Calculated properties

DFT-r2SCAN run on Mg4Pd2Ag3 (P-3m1, no. 164), (10-10)-oriented surface, 7.8 Å film finished: electron work function = 3.99 eV
DFT-r2SCAN run on AuIn8 (I4/mmm, no. 139), (100)-oriented surface, 14.7 Å film finished: electron work function = 4.02 eV
optB88-vdW run on Sc6Sn2O, (0001)-oriented film, about 10 Å thick (on the ordered crystal's own axes) finished: electron work function = 4.05 eV
HSE12s run on NbMoSi (Pnma), (001) surface, 16.1 Å film finished: electron work function = 4.50 eV
HSE12s run on Nb3WCN3 (P3m1, no. 156), (11-20)-oriented surface, 7.3 Å film finished: electron work function = 4.28 eV
DFT-HSE06 run on ScZr3Ru4 (R-3m, no. 166), (10-10)-oriented surface, 6.6 Å film finished: electron work function = 3.41 eV
DFT (LDA) run on LiZrRhSn (F-43m), (110) surface, 9.0 Å film finished: electron work function = 3.34 eV
MGGAC run on Zr3SiN (Cmcm), (100) surface, 6.9 Å film finished: electron work function = 3.14 eV
DFT-HSE06 run on tetragonal U3Si, (101)-oriented surface, 7.3 Å film finished: electron work function = 3.37 eV
DFT-PBEsol run on Ti4MoIr5 (P4/mmm, no. 123), (101)-oriented surface, 8.5 Å film finished: electron work function = 4.07 eV
DFT-r2SCAN run on WRu2Zn (P4/mmm, no. 123), (110)-oriented surface, 4.3 Å film finished: electron work function = 4.83 eV
HISS+SOC run on Ta2Mo3S10, neutral S_Mo defect (site 3 of 3) in a sheet, 30-atom cell (remark: doubtful: this k-mesh is coarse for a metal) finished: electron work function = 6.16 eV
SOGGA run on Pd3Ag (P63/mmc), (0001) surface, 6.9 Å film finished: electron work function = 5.21 eV
DFT-HSE06 run on Zr4N5, (100)-oriented film, about 11 Å thick, with C for the outermost N finished: electron work function = 2.88 eV
DFT-r2SCAN run on CrCoB (Fmmm, no. 69), (110)-oriented surface, 3.5 Å film (remark: doubtful) finished: electron work function = 4.08 eV
DFT-PBEsol run on CaYIr (F-43m), (110) surface, 21.4 Å film finished: electron work function = 3.09 eV
DFT-HSE06 run on WCo (R-3m, no. 166), (10-10)-oriented surface, 6.2 Å film finished: electron work function = 4.63 eV
DFT-r2SCAN run on RaCrS2, (001) film, about 9 Å thick (on the ordered crystal's own axes), with Se for the outermost S finished: electron work function = 3.40 eV
HSE12 run on NaTiS2, (11-20) film, about 10 Å thick, with Ag for the outermost Na (remark: doubtful: this k-mesh is coarse for a metal) finished: electron work function = 4.42 eV
N12 run on MnPdS2 (R-3m), (11-20) surface, 9.3 Å film finished: electron work function = 4.72 eV
vdW-DF-C09 run on In2CoNiSb2 (R3m, no. 160), (11-20)-oriented surface, 4.3 Å film finished: electron work function = 4.22 eV
DFT-r2SCAN run on PtNiSi (P4/nmm, no. 129), (001)-oriented surface, 12.0 Å film finished: electron work function = 4.82 eV
DFT (LDA) run on TaCoAl2 (P4/mmm), (110) surface, 8.0 Å film (remark: doubtful) finished: electron work function = 4.41 eV
DFT-r2SCAN run on MgRuIrSn (F-43m, no. 216), (110)-oriented surface, 8.9 Å film finished: electron work function = 4.50 eV
MVS run on VMo2 (I4/mmm, no. 139), (001)-oriented surface, 18.4 Å film finished: electron work function = 3.91 eV
DFT-r2SCAN run on MnAlSi (P4/nmm, no. 129), (001)-oriented surface, 11.4 Å film finished: electron work function = 4.82 eV
DFT-HSE06 run on IrCo (P-6m2), (11-20) surface, 6.6 Å film (remark: doubtful) finished: electron work function = 4.53 eV
DFT-r2SCAN run on ZrPtZn2 (F-43m, no. 216), (110)-oriented surface, 6.7 Å film finished: electron work function = 4.08 eV
mTASK run on Mg3RhAg2 (P-3m1, no. 164), (10-10)-oriented surface, 11.8 Å film finished: electron work function = 3.16 eV
HISS run on RhPt2 (I41/amd, no. 141), (001)-oriented surface, 5.8 Å film finished: electron work function = 5.54 eV
HSE06+D3(BJ) run on TaWS3Se (Pm, no. 6), 2D sheet, 3 layers (remark: doubtful) finished: electron work function = 5.74 eV
HISS run on EuIrSn2 (Cmcm, no. 63), (010)-oriented surface, 5.5 Å film finished: electron work function = 3.34 eV